DFT results

Q: What does RPA@PBEsol give for cubic titanium nitride (Pm-3m) (remark: doubtful: it includes the strain energy of another functional's geometry)?
A: The ΔE relative to the WC-type structure is 729.9 meV atom⁻¹.